Simulation summary

Compound, Symmetry, Case, Theory, Remark, Result
Y2NaAgS4, "Pm, #6", -, DFT-PBEsol, -, "relative permittivity εr (electronic contribution, averaged over directions) 6.268; n_avg (long-wavelength limit, mean over directions) 2.504"
RhNiP, "F-43m, #216", -, hybrid DFT (HSE06), -, calculated energy gap 0.00 eV
K2BaO2, "P-3m1, #164", -, DFT (r2SCAN), doubtful: two programs disagree under PBEsol, hole effective mass (harmonic mean over directions) 3.930 m0
ScNi4Cu, "F-43m, #216", -, hybrid DFT (HSE06), -, calculated energy gap 0.00 eV
SrCu4Ag, "F-43m, #216", -, PET-MAD-S 1.6 (machine-learned potential), -, average volume per atom 16.0 Å³ per atom
YAuS2, R-3m, -, DFT (r2SCAN), -, average volume per atom 26.7 Å³ per atom
ZnCrO3, R-3, -, r2SCAN+rVV10, -, net magnetization 0.40 μ_B/atom
TiMo3Se2Te6, P3m1, -, rVV10, -, average volume per atom 25.6 Å³ per atom
Y2MoO2, I4/mmm, -, SCAN+rVV10, not the ground state, average volume per atom 18.6 Å³ per atom
Pd5AlGe, P4/mmm, -, vdW-DF3-opt2, -, electronic DOS in a window of about ±0.2 eV centered on the Fermi energy 0.331 states/eV per atom
Cu2HgSnSe2Te2, Fmm2, -, DFT (r2SCAN), without LO-TO splitting, highest optical phonon frequency at Γ 208 cm^-1
InAl2Ga3N6, "P1, #1", -, r2SCAN+D3(BJ), -, effective mass of electrons 0.23 m0
BaScCuTe3, Cmcm, -, hybrid DFT (HSE06), -, calculated energy gap 0.91 eV
PbGe3, "P-4m2, #115", at the lattice parameters of SnGe3, WC, -, electronic DOS in a window of about ±0.2 eV centered on the Fermi energy 0.095 states/eV per atom
ordered In0.2Al0.8P, "R3m, #160", (0001)-plane biaxial strain: -0.5%, DFT-PBEsol, without LO-TO splitting, highest optical phonon frequency at Γ 468 cm^-1
AgTlInAlF6, "F-43m, #216", -, DFT (LDA), doubtful, hole effective mass (harmonic mean over directions) 4.913 m0
Mg2AuAg, "Fm-3m, #225", initially in the Fm-3m phase, DFT (r2SCAN), -, average volume per atom 17.6 Å³ per atom
HfGe, "P2_1/m, #11", -, hybrid DFT (HSE06), -, average volume per atom 18.1 Å³ per atom
ordered Hf0.5Zr0.5B2, "Pmma, #51", superlattice with a 2 + 2 repeat, BEEF-vdW, -, average volume per atom 10.1 Å³ per atom
3R-MoS2, "R3m, #160", uniaxial [1-100] strain of +2%, DFT (LDA), -, calculated energy gap 0.66 eV
ordered Hg0.2Zn0.8Se0.2Te0.8, "Cm, #8", (001)-plane biaxial strain: +0.75%, PET-OMAD-S (machine-learned potential), without LO-TO splitting, highest optical phonon frequency at Γ 205 cm^-1
Ba3Lu2O6, I4/mmm, -, DFT-PBEsol, -, "elastic modulus C13 61.54 GPa; elastic modulus C33 147.3 GPa; elastic modulus C44 38.56 GPa; ν (Hill average) 0.315; speed of sound (longitudinal, polycrystalline) 4.537 km/s; polycrystalline shear wave velocity 2.360 km/s"
Sr4Br3Cl5, Pm, -, DFT-PBEsol, -, εs 6.3
Ga7P2As5, "R3m, #160", -, DFT (LDA), doubtful: it includes the strain energy of another functional's geometry, formation enthalpy -0.33 eV per atom
Zr3Ti2Ag, "P4/mmm, #123", -, SOGGA, -, average volume per atom 19.3 Å³ per atom
Y2CoGe3, "Cm, #8", -, DFT (LDA), -, electronic DOS in a window of about ±0.2 eV centered on the Fermi energy 0.575 states/eV per atom
Ru3As7P5, "P1, #1", uniaxial [010] strain of +1%, DFT-PBEsol, -, ΔE vs. the undeformed cell 0.976 meV/atom; stress along the uniaxial loading direction (positive for tension) 1.810 GPa
SrMg2P2, "P-3m1, #164", -, PET-MAD-S 1.6 (machine-learned potential), -, direction-averaged lattice contribution to the thermal conductivity at 300 K 6.958 W/mK; 300 K lattice thermal conductivity (LTC) transverse to the c axis 7.561 W/mK; c-axis phonon thermal conductivity κph at T = 300 K 5.753 W/mK; Tr(κL)/3 at 300 K with zero isotopic mass variance 7.056 W/mK
RbTaSI4, "C2, #5", -, DFT (r2SCAN), -, calculated energy gap 1.72 eV
K2TeBr4I2, I4/m, "+3% biaxial strain in the (001) plane, other dimensions held", DFT (r2SCAN), -, "lowest zone-centre optic mode frequency (negative when imaginary) 14.20 cm^-1; relative permittivity εr (electronic contribution, averaged over directions) 3.818; n_avg (long-wavelength limit, mean over directions) 1.954; birefringence (ne − no) 0.165"
TiNiCo4, F-43m, -, DFT (r2SCAN), doubtful, lowest zone-centre optic mode frequency (negative when imaginary) 15.48 cm^-1
PbGe5Si2, "Pmm2, #25", -, DFT (r2SCAN), -, "density 5.425 g/cm^3; mean distance to the closest neighbouring atom 2.435 Å; a 4.074 Å; unit-cell parameter b 8.142 Å; c 5.781 Å; ⟨dNN⟩ (Pb site, 4-fold coordination) 2.649 Å"